DFT results

Crystal  System  Functional  Remark  Energy of the segregated solute minus that of the solute on a substitutional site in bulk Cu [eV]
Ta at the Σ13 (510) symmetric tilt grain boundary about [001] in fcc Cu  substituting on the most compressed Cu site, one solute atom per 0.98 nm²  r2SCAN  this method missed its lab check  0.75